DFT results

With DFT-HSE06, we obtain for the (101) surface plane of Cr2 Rh3 Zn1 (P4/mmm) (d_slab = 8.5 Å) (remark: doubtful: it includes the strain energy of another functional's geometry) a surface energy γ of 1.98 J m-2. Calculations on the (11-20) surface of HfTiN2 (P63/mmc) (6.1 Å film) with DFT-r2SCAN yield a surface energy γ of 2.72 J m-2. With DFT (LDA), we obtain for the (001) surface plane of Cr1 Ge2 (Pnma) (d_slab = 12.3 Å) (remark: doubtful: it includes the strain energy of another functional's geometry) a surface energy γ of 2.25 J m-2. With WC, we obtain for the (010) surface of V9W (P21/m) (6.3 Å film) (remark: doubtful: it includes the strain energy of another functional's geometry) a surface energy γ of 2.93 J m-2. With DFT-HSE06, we obtain for the (100) surface plane of Br3 Cl1 Ge1 Rb2 (Immm) (d_slab = 5.2 Å) a surface energy γ of 0.08 J m-2. With MACE-MPA-0 (machine-learned potential), we obtain for the (110) surface of BaCuBi (I41md) (6.6 Å film) a surface energy γ of 0.45 J m-2. With DFT-PBEsol, we obtain for the (101) surface plane of Au2 Ni1 Zn3 (P4/mmm) (d_slab = 8.6 Å) a surface energy γ of 1.36 J m-2. With HISS, we obtain for the (11-20) surface of Ba2SrAg (R3m) (9.0 Å film) (remark: doubtful: it includes the strain energy of another functional's geometry) a surface energy γ of 0.36 J m-2. With DFT-HSE06, we obtain for the (110) surface plane of As1 La2 Sb1 (P4/mmm) (d_slab = 12.6 Å) (remark: doubtful: it includes the strain energy of another functional's geometry) a surface energy γ of 0.52 J m-2. Calculations on the (110) surface plane of Au2 Y3 Zn1 (P4/mmm) (d_slab = 5.0 Å) with DFT-HSE06 (remark: doubtful: it includes the strain energy of another functional's geometry) yield a surface energy γ of 1.10 J m-2. With MS0, we obtain for the (100) surface of KAg2PSe4 (I-42m) (13.7 Å film) (remark: doubtful: it includes the strain energy of another functional's geometry) a surface energy γ of 0.14 J m-2. Calculations on the (010) surface plane of Cd1 K2 O2 (Pbcn) (d_slab = 6.1 Å) with PET-OMat-S (machine-learned potential) yield a surface energy γ of 0.60 J m-2. With vdW-DF3-opt1, we obtain for the (112̄0) surface plane of Mo1 Ta2 (P3̄m1) (d_slab = 9.1 Å) (remark: doubtful: it includes the strain energy of another functional's geometry) a surface energy γ of 2.80 J m-2. Calculations on the (101) surface plane of Al1 Ta5 W4 (P4/mmm) (d_slab = 9.6 Å) with GAM (remark: doubtful: it includes the strain energy of another functional's geometry) yield a surface energy γ of 4.09 J m-2. With SevenNet-0 (machine-learned potential), we obtain for the (112̄0) surface plane of NiAs-type TiSe (P6₃/mmc) (d_slab = 5.0 Å) a surface energy γ of 0.66 J m-2. With DFT-PBEsol, we obtain for the (112̄0) surface plane of As1 Ga4 N1 P2 (P3m1) (d_slab = 3.7 Å) (remark: doubtful: the reference from which the result counts may be unsound) a surface energy γ of 0.38 J m-2.